| crystal | space group | case | method | remark | result |
|---|---|---|---|---|---|
| gaseous Zr(NMe2)2(SMe) | - | name: bis(dimethylamido)(methanethiolato)zirconium | ωB97M-V//ωB97X-D3(BJ) | not checked against measurements; a ground state's spin is unsure | electron affinity E(optimized neutral) − E(optimized anion) 0.25 eV |
| CO$_2$ adsorbed on H-terminated Ge(100)-(2×1) with one H per dimer atom | - | adsorbed as the whole molecule, 0.78 per square nanometre | RPBE-D3//r2SCAN+rVV10 | not checked against measurements | adsorbate binding energy E$_b$ (more negative = stronger binding) -0.16 eV |
| a-SiO$_2$ with 4.1 surface OH sites per nm² | - | band of the bend of OH bonded to Si (the higher in wavenumber of 2 such; one mode per cell) at the reacting site before the step O-H* + O-Ru(EtCp)* → (O)2Ru* + EtCpH (earlier: Ru(EtCp)(dmpd) binds at O-H and loses dmpd as Hdmpd; dmpd = 2,4-dimethylpentadienyl), in-plane cell area of 1.5 nm² | r2SCAN+rVV10 | such values missed their lab check in r2SCAN+rVV10; one small patch, and a learned potential made the glass | harmonic vibrational frequency 1171 cm^-1; harmonic band position after H → D exchange 852 cm^-1 |
| amorphous Ga-Zn oxide (Ga:Zn = 1:5) | - | Zn atom (with a share of the trapped electrons; neighbours O at 1.94, 2.01 and 2.22 Å; nearest metal Zn at 2.32 Å; 2.02 Å from the defect) at an O vacancy holding one H (charge -1; as H on metal; the missing O was bonded to 5 Zn; nearest metals Zn at 2.0 Å, Zn at 2.0 Å, Zn at 2.2 Å, Zn at 2.4 Å and Zn at 2.5 Å) | r²SCAN | not checked against measurements; a learned potential made the glass; it may ionize in a larger cell; metals trap two of the electrons, and in HSE06 such forms are almost never as stable as charge +1; without the cell's charged background, about 0.2 eV higher per unit of positive charge; with the core hole its sign may differ | ΔE$_B$(Zn 1s, initial state) with respect to the pristine-film Zn average 0.44 eV; initial-state chemical shift of the Zn 1s XPS binding energy from the same atom's defect-free value 0.03 eV |
| bare Ti(0001) substrate | - | ordered monolayer of the carboxylic acid C5H10O2 (R-COOH → RCOO* + ½ H2, R = butyl), coverage 5.39 molecules nm⁻², 2 per surface cell | r2SCAN+rVV10 on rev-vdW-DF2 geometries | not checked against measurements; r2SCAN+rVV10's magnetism here may be an artefact | bare-surface work function Φ$_0$ 4.63 eV |
| HfF$_4$ in amorphous form | - | ligand transfer F* + B(CH3)3 → CH3* + BF(CH3)2, which hands CH3 to a top Hf atom (originally bonded to 6 F), surface area of 1.39 nm² per cell | transition-state theory on HSE06-D3(BJ)//r2SCAN+rVV10 | r2SCAN+rVV10 missed its lab check on barriers; a lower path may exist; one site of one small amorphous model; the products lie above the transition state | common logarithm of the reaction frequency per free site in s⁻¹ at 150 °C, gas supplied at 1 Torr -4.6; common logarithm of the reaction frequency per free site in s⁻¹ at 250 °C, gas supplied at 1 Torr -3.9; common logarithm of the reaction frequency per free site in s⁻¹ at 350 °C, gas supplied at 1 Torr -3.4; log10 of the rate constant (s⁻¹) from the adsorbed state at 150 °C 2.7; log10 of the rate constant (s⁻¹) from the adsorbed state at 250 °C 4.2; log10 of the rate constant (s⁻¹) from the adsorbed state at 350 °C 5.3 |
| alpha-quartz GeO2 | P3121 | Hf on Ge's site next to N on O's site, charge +1, spin 1, about C1 symmetry, nucleus: O with 1 Ge at 1.73 Å and 1 Hf at 1.90 Å, 2.88 Å from the atom with the most spin | DD-PBE0 on HSE06 geometries | - | isotropic hyperfine parameter a for ¹⁷O -1.19 MHz; ¹⁷O dipolar hyperfine coupling T (A∥ = a$_{iso}$ + 2T) -1.27 MHz; oxygen-17 quadrupole coupling constant (QCC) -4.83 MHz; N↑ − N↓ in the atom's Voronoi cell 0.012 electrons |
| NiSi | Pnma | free-standing 1.28 nm thick (100) film, 20 atomic layers, both faces Si-terminated and cut 0.87 Å above the next Ni layer, with 5.4 H atoms/nm² adsorbed in an ordered layer on the top face, 300 K, current along [010] | r²SCAN | not checked against measurements | Sharvin conductance per width G$_{Sh}$/W at a Fermi-level offset of -0.2 eV 8.60 G₀/nm; Sharvin conductance per width G$_{Sh}$/W at a Fermi-level offset of -0.1 eV 7.85 G₀/nm; Sharvin conductance per width G$_{Sh}$/W at a Fermi-level offset of +0.1 eV 8.45 G₀/nm; Sharvin conductance per width G$_{Sh}$/W at a Fermi-level offset of +0.2 eV 8.68 G₀/nm |
| amorphous InGaZnO4 | - | Zn atom (bonded to 4 O; to 3 O without the defect; 3.34 Å from the defect) at an O vacancy (charge +2; the missing O was bonded to 4 Zn; nearest metals Zn at 2.3 Å, Zn at 2.4 Å, Zn at 2.4 Å, Zn at 3.3 Å and Zn at 3.4 Å) | r²SCAN | not checked against measurements; a learned potential made the glass; without the cell's charged background, about 0.2 eV higher per unit of positive charge; with the core hole its sign may differ | ΔE$_B$(Zn 1s, initial state) with respect to the pristine-film Zn average 0.98 eV; initial-state chemical shift of the Zn 1s XPS binding energy from the same atom's defect-free value 0.17 eV |
| fluorinated wurtzite ZnO(10-10), with 11.9 F per nm² | - | B atom (in BCl2; bonded to 2 Cl, and to O of the surface) of reacted BCl3 (split into BCl2 (on O) and Cl (on Zn)), coverage 0.75 per nm² | r2SCAN+rVV10 | the surface is metastable, as it has a lower form; other products may be lower | shortest B–Cl bond length 1.75 angstrom; max. B-Cl bond distance 1.77 angstrom; B–O bond length to the surface 1.35 angstrom; height h above the top non-H atom of the adsorbate-free slab -0.2 angstrom |
| hydroxylated bixbyite In$_2$O$_3$(111) surface with 3.4 bridging OH groups per nm² | - | C atom (in C5HF6O2; bonded to 3 F and C; C-F 1.33 to 1.37 Å, C-C 1.54 Å) of reacted hexafluoroacetylacetone (enol) (split into C5HF6O2 (on In) and H (on O)), coverage 0.56 × 10¹⁴ cm⁻² | r2SCAN ΔSCF on r2SCAN+rVV10 geometries | its lab check passed, but had no case like this; other products may be lower; less sure, as electrons probably drifted into a level that the hole pulls down | C 1s BE (vs. E$_{vac}$ of the adsorbate-free surface, one-point calibration to experiment) 297.03 eV |
| amorphous 1:2:1 indium-gallium-zinc oxide | - | In atom (bonded to 5 O; 2.95 Å from the defect) at interstitial H (charge +1; as a hydroxyl; nearest metals Ga at 2.3 Å, Ga at 2.4 Å, In at 2.8 Å, Ga at 2.9 Å and In at 3.0 Å) | r²SCAN | not checked against measurements; a learned potential made the glass; includes a lasting rearrangement of the glass; without the cell's charged background, about 0.2 eV higher per unit of positive charge; with the core hole its sign may differ | ΔE$_B$(In 1s, initial state) with respect to the pristine-film In average -0.09 eV; initial-state chemical shift of the In 1s XPS binding energy from the same atom's defect-free value 0.11 eV |
| CH$_3$CH$_2$CH$_2$CH* → CH$_3$CH$_2$CH$_2$C* + H* on Al/Cu-terminated θ-CuAl$_2$(101) | - | - | harmonic transition-state theory on rev-vdW-DF2 | this method missed its lab check on barriers | 200 °C forward rate constant, log10(k/s⁻¹) 1.9; 300 °C forward rate constant, log10(k/s⁻¹) 3.9; 400 °C forward rate constant, log10(k/s⁻¹) 5.2; log10 of the reverse rate constant in s⁻¹ at 300 °C, per site at unit coverages 6.7 |
| gas-phase dissociation Hf(CF3)(NMe2)3⁺ (rearranged) → Hf(NMe2)3 + CF3⁺ | - | - | ωB97M-V//ωB97X-D3(BJ) | not checked against measurements | ΔE$_{diss}$(0 K) 6.75 eV |
| HF-induced splitting of ScCl$_2$(H$_2$O)-OSc(OH)$_2$(H$_2$O) (Sc$_2$O$_3$ model cluster) at its Sc–O bond with H$_3$O⁺ as co-reactant under aqueous conditions | - | 3 additional explicit water molecules, 1 M preassociated etchant, incoming ligand binds to the metal first | ωB97M-V/SMD//B3LYP-D4 | this method missed its lab check; includes the metal's uptake of water; the metal may hold too few waters; forms with a further bridge, which can be much lower, were left out | electronic energy of the entrance-channel complex relative to the separated-reactant asymptote -257.0 kJ/mol; E$_{el}$(TS1, Sc-F formation) − E$_{el}$(separated reactants) -235.9 kJ/mol; ΔE$_{el}$ of the intermediate vs. separated reactants (scissile bond intact, new non-aqua ligand on the metal) -297.8 kJ/mol; second-step (Sc–O bond scission) transition-state electronic energy relative to the reactants at infinite separation -243.6 kJ/mol; electronic energy ΔE of the product complex referenced to the free reactants -268.6 kJ/mol |
| clean RuAl(110) slab | - | C atom (bonded to H and 2 C, and to 2 Ru of the surface) of intact adsorbed CoCp2, coverage 1.00 × 10¹⁴ cm⁻² | r2SCAN+rVV10 | partly dissociated, with a bond stretched by over 18%; may be in another magnetic state; at best metastable, as a reacted form is lower | interatomic distance between bonded C and H atoms 1.22 angstrom; C-C bond distance 1.47 angstrom; shortest C(adsorbate)–Ru(surface) bond length 2.13 angstrom; largest C(adsorbate)–Ru(surface) bond distance 2.53 angstrom; height h above the top non-H atom of the adsorbate-free slab 1.9 angstrom |
| cubic Mo | No. 229 | B-O interstitial pair, 108-atom host supercell | RPBE on rescaled r2SCAN geometries | not checked against measurements; the interaction reaches far, so further shells and periodic images may matter; only an order of magnitude, with no vibrational entropy | base-10 logarithm of the mass-action constant for pair formation at 100 °C (dilute solution, concentrations per host atom) 7.0; base-10 logarithm of the mass-action constant for pair formation at 400 °C (dilute solution, concentrations per host atom) 4.2 |
| bare InAs(110) | - | etch step (*As)2(*AsH)InF → the surface without it + InF(g) (InF leaving; once the site has reacted with 1 HF), 1.57 nm² cell | RPBE//r2SCAN+rVV10 | not checked against measurements | overall reaction energy to the desorbed products 1.24 eV; desorption energy of the gaseous reaction product 0.30 eV |
| a 4-atom Mn cluster on bare Si(100), with buckled dimers (p(2×2)) | - | lowest heaped or upright form | r2SCAN+rVV10 | an atom lies within the surface; the heaped form may be barely stable, or a saddle | shortest Mn-Mn distance in the cluster 2.72 angstrom; minimum distance to surface Si atoms 2.44 angstrom; Q$_{Bader}$ of the cluster 2.17 e; μ$_{spin}$(cluster), Hirshfeld 0.6 μB; adhesion energy of the cluster to the support, without cluster relaxation energy (positive = attractive) 9.37 eV |
| reaction Rh(C2H4)2(acac)* → Rh(C2H4)2* + acac* on Rh(111) precovered with 23.5 B per nm² | - | 1.57 nm² cell, acac: acetylacetonate | optB88-vdW//rev-vdW-DF2 | the same calculation in rev-vdW-DF2 missed its lab check on clean surfaces' barriers; the layer has a lower arrangement that the search missed; the surface itself rearranges; the search may have missed a lower arrangement of the layer; DFT didn't follow the whole path | energy of the activated complex relative to the reactant in the gas phase -1.73 eV; coverage-induced shift of the transition-state energy from its clean-surface value, both relative to the gas phase 0.30 eV |
| bare β-Ga$_2$O$_3$ (010) surface | - | F atom (in F3Si; bonded to Si, and to Ga of the surface) of reacted SiF4 (split into F3Si (on Ga and O) and F (on Ga)), coverage 0.73 × 10¹⁴ cm⁻² | HSE06 ΔSCF on r2SCAN+rVV10 geometries | its lab check passed, but had no case like this; the surface is metastable, as it has a lower form; other products may be lower | F 1s BE (vs. E$_{vac}$ of the adsorbate-free surface, one-point calibration to experiment) 693.86 eV |
| sinoite (Si$_2$N$_2$O) | - | O–F complex (O$_{N}$–F$_{O}$), charge +1, spin 1/2, about C1 symmetry, nucleus: O with 2 Si at 1.60 to 1.64 Å, 3.51 Å from the atom with the most spin | HSE06 | this charge is never the stable one | ¹⁷O HFC principal value A$_{ii}$ (lowest in magnitude) -1.14 MHz; intermediate-magnitude principal value of the ¹⁷O hyperfine tensor -1.16 MHz; ¹⁷O A-tensor eigenvalue of largest magnitude -6.05 MHz; core-polarisation term of the isotropic ¹⁷O HFCC 1.07 MHz |
| aqueous-phase reaction of In(OH)$_2$(NHInF$_2$(H$_2$O))(H$_2$O) with H$_2$O$_2$ to give InF$_2$(OOH)(H$_2$O) and In(OH)$_2$(NH$_2$)(H$_2$O) | - | 1 molar in pure water, molecules treated as undissociated, explicit solvent omitted | r2SCAN-D4/SMD//B3LYP-D4 | checked against only a few measurements | reaction Gibbs energy Δ$_r$G at 25 °C 21.7 kJ/mol |
| amorphous oxide of In and Ga in the atomic ratio 3:1 | - | O atom (bonded to 4 In; 3.61 Å from the defect) at an O vacancy (charge 0; the missing O was bonded to 3 In and 1 Ga; nearest metals In at 1.7 Å, In at 2.0 Å, Ga at 2.4 Å, In at 2.7 Å and In at 3.6 Å) | LAK on r2SCAN geometries | such values missed their lab check; a learned potential made the glass | C_Q (e²qQ/h) of ¹⁷O 1.04 MHz |